## Rb2SnF8 (C2/m)
r2SCAN + SOC results
SOC-induced valence-band spin splitting: 0.00 meV
valence-band spin-splitting coefficient α: 0.00 eV Å
conduction band spin-splitting energy: 0.00 meV
coefficient α of the linear-in-k spin splitting in the conduction band: 0.00 eV Å

## ordered Rb<sub>1.5</sub>Li<sub>0.5</sub>PaTe<sub>3</sub> (C2/m)
r2SCAN+rVV10 results
formation energy per atom: -1.2 eV per atom

## Pd<sub>2</sub>Ni<sub>2</sub>Ti<sub>2</sub>HfAs<sub>4</sub> (Pm)
DFT (r2SCAN) results
DOS(E<sub>F</sub>): 0.12 per eV per atom

## manganese aluminum germanide (Amm2)
DFT (r2SCAN) results
minimum manganese–aluminum bond distance d<sub>min</sub>: 2.49 angstrom
minimum manganese–germanium bond distance d<sub>min</sub>: 2.50 angstrom

## K2AgIrCl6 (R-3)
r2SCAN+rVV10 results
average atomic basin volume of potassium from Bader analysis: 21.1 Å3
average atomic basin volume of silver from Bader analysis: 18.2 Å3
average atomic basin volume of iridium from Bader analysis: 15.0 Å3
average atomic basin volume of chlorine from Bader analysis: 27.5 Å3

## Fe<sub>4</sub>ScB<sub>4</sub> (P2<sub>1</sub>/m)
DFT (r2SCAN) results
volume: 9 Å³ per atom

## MgLuRbS<sub>3</sub> (Cmcm)
r2SCAN+rVV10 results
Lu NQCC (absolute value): 985 MHz
frequency of the uppermost Lu NQR line: 205 MHz
EFG V<sub>zz</sub> (Mg): -1.46 ×10²¹ V/m²
magnesium electric field gradient (EFG) asymmetry parameter: 0.25
Mg NQCC (absolute value): 7.04 MHz
frequency of the uppermost Mg NQR line: 2.09 MHz

## V<sub>3</sub>Rb<sub>2</sub>F<sub>8</sub> (C2/m)
r2SCAN+U results
minimum vanadium–fluorine bond distance d<sub>min</sub>: 2.07 angstrom
minimum rubidium–fluorine bond distance d<sub>min</sub>: 2.68 angstrom